First-principles data

Formula & Symmetry & Case & Theory & Remark & Result \\
\hline
Pca2_1 Hf0.5Zr0.5O2(111) ferroelectric capacitor with Pt(111) electrodes under short-circuit boundary conditions & - & 6 cation planes thick, ordered alloy, fcc Pt strained to fit the film, abrupt single-domain model, polarization counted from cubic fluorite, with 1/2 O added for each outermost cation at its top interface, polarized away from the top interface, at the interface that the polarization points toward & r2SCAN+rVV10 & not checked against measurements; an electrode reconstructed & interfacial Zr–Pt contact density (Zr in the film, Pt in the electrode) 15.5 per nm²; length of the shortest contact between zirconium in the film and platinum in the electrode 2.87 Å; avg. contact length, film Zr to electrode Pt 3.35 Å \\
Si(111)-(2×2) with adatoms and rest atoms and 5.9 HCl nm⁻² adsorbed on the initially clean surface & - & removal of one surface atom as SiCl2(g), 1.53 nm² cell & HSE06//r2SCAN+rVV10 & not checked against measurements; a rebuilt layer, which a real surface needn't reach; an upper bound & minimum removal energy over the sites sampled, any ligands coming from the surface 1.55 eV \\
the gas-phase dissociative ionization e⁻ + Mo(SiH3)F5 → MoF5 + SiH3⁺ + 2 e⁻ & - & - & CCSD(T)//ωB97X-D3(BJ) & not checked against measurements; some of this molecule's thresholds have a large triples correction & thermochemical reaction threshold ΔE(0 K) 9.10 eV \\
monoclinic HfO2 & P21/c & Si on Hf's site next to W on Hf's site, net spin 2 μB at charge -2 and 1 μB at charge -3, in a metastable form at charge -2 & r2SCAN & the pair isn't bound at some charges; one charge would lose its carrier to a band; from an extrapolated curve; such barriers missed their lab check, and real ones can be far lower & electron capture barrier from Marcus theory (initial charge state -2) 0.19 eV \\
In-Zn-O in the amorphous phase (In:Zn at. ratio 1:3) & - & Zn atom (bonded to 4 O; 3.40 Å from the defect) at an O vacancy with one H 2.2 Å away (charge -1; as H on metal; the missing O was bonded to 1 In and 3 Zn; the metals nearest to the vacant site are Zn at 1.6 Å, In at 1.9 Å, Zn at 2.1 Å, Zn at 2.2 Å and Zn at 3.2 Å) & HSE06 on r2SCAN geometries & such values missed their lab check; a learned potential made the glass; the structure isn't a minimum in HSE06; it may ionize in a larger cell; metals trap two of the electrons, and in HSE06 such forms are almost never as stable as charge +1 & ⁶⁷Zn quadrupolar coupling constant C_Q 14.9 MHz \\
transition state for gas-phase ligand exchange between HfI4 and SiH(CH3)3 to give HfHI3 and SiI(CH3)3 & - & singlet path & ωB97X-D3(BJ) & - & imaginary-mode wavenumber (magnitude) 91 cm-1; length of the additional Hf-Si bond between the two reactants 3.22 Å; MBO(Hf–Si) for the additional bond between reactants 1 and 2 0.21; Hirshfeld fragment charge (first reactant) -0.05 e \\
pristine (111) facet of Au & - & ordered monolayer of the amine C18H39N (R-NH2 → RNH2*, R = octadecyl), 5.49 molecules per nm², 2 per cell & BEEF-vdW on rev-vdW-DF2 geometries & not checked against measurements; without the herringbone reconstruction; not every molecule is bonded to the surface & average reaction energy per adsorbate (uncoated surface and gas as reference, negative = favourable) -1.44 eV \\
a-In–Ga–Zn–O with cation ratio In:Ga:Zn = 1:4:1 & - & O atom (neighbours Ga at 1.80 Å (which has 4 O), Ga at 1.83 Å (5 O); 2.92 Å from the defect) at an O vacancy holding one H (charge -1; as H on metal; the missing O was bonded to 3 Ga; nearest metals Ga at 1.7 Å, Ga at 1.7 Å, Ga at 1.7 Å, Ga at 3.5 Å and Ga at 3.7 Å) & r2SCAN & such values missed their lab check; a learned potential made the glass; metals trap two of the electrons, and in HSE06 such forms are almost never as stable as charge +1 & electric quadrupole coupling constant C_Q of the O-17 nucleus -7.50 MHz; η (EFG) 0.18 \\